Computed values

1. Cd₃BeSe₃Te (P3m1): HSE06 hybrid DFT theoretical energy band gap 1.83 eV